Simulation summary

Task: estimate the WC result for ordered PbS0.75Se0.25 in I4/mmm, #139.
Answer: calculated minimum direct energy gap 0.240 eV